Calculated properties

DFT (LDA) run on ScGe2SbTe5 in P3m1, tin replacing antimony, 1 in 4 (remark: doubtful: it includes the strain energy of another functional's geometry) finished: substitution energy = -0.34 eV